First-principles data

We ran r²SCAN on PtNiSi2 (P4mm) and found that its a is 3.289 Å and its length of lattice vector c is 4.832 Å. When Cs3RbIrCuC4 (No. 156) is calculated with PBEsol, the crystal density is 4.785 g/cm3, the mean nearest-neighbor separation is 2.199 Å, the a is 5.586 Å, the length of lattice vector c is 10.12 Å, the average distance d_avg from Rb to the 12 nearest atoms is 3.605 Å and the average distance d_avg from Cs to the 12 nearest atoms is 3.580 Å. We ran PET-MAD-S 1.6 (machine-learned potential) on In3GaAl2P2As4 (P1) and found that its B0 is 64 GPa. We ran revPBE on a (001) film of CsI (about 12 Å thick, with K for the outermost Cs) and found that its calculated minimum direct energy gap is 3.814 eV. When a boron dopant on a carbon site (BC) (site 4 of 5) in 15R-silicon carbide (No. 160) (1 out of 20) is calculated with PBE+D3(BJ), the calculated max. energy gap near EF is 1.442 eV and the calculated HOMO-LUMO energy gap ΔEHL is 0.000 eV. In the lab, undoped SiC (15R, R3m) shows a band gap of 3.02 eV. When TaTiSi2(100) surface (No. 65) (thickness t = 8.9 Å) is calculated with WC, the work function Φ is 4.11 eV. When InGa3N2As2 (Amm2) is calculated with PBE, the average DOS within approximately ±0.4 eV of the Fermi level is 0.152 states/eV per atom. When Ru3Rh(010) surface (No. 59) (thickness t = 6.5 Å) is calculated with PBEsol, the average DOS within approximately ±0.2 eV of the Fermi level is 1.377 states/eV per atom.